Calculated properties

C-doped GaSb (F-43m, 6.25% of Ga sites substituted, 1.1×10²¹ cm⁻³), neutral dopants in a periodic supercell, lattice constants fixed at the undoped r2SCAN+rVV10 values, without SOC / HSE06 on r2SCAN geometries (remark: not checked against measurements; unreliable, as the coarse k-mesh may polarize the carriers falsely; its carriers are neither clearly free nor bound) / minority-spin VBM minus majority-spin VBM: 0.016 eV
Re-substituted In2O3 (Ia-3, 3.12% of In atoms replaced, dopant density 9.5×10²⁰ cm⁻³), neutral dopants periodically arranged on sites of symmetry -3 with 6-fold oxygen coordination, undoped lattice constants from r2SCAN, SOC omitted / HSE06 on r2SCAN geometries (remark: not checked against measurements; unreliable, as the coarse k-mesh may polarize the carriers falsely) / minority-spin VBM minus majority-spin VBM: 0.023 eV / energy of the minority-spin conduction band edge relative to the majority-spin edge: 0.050 eV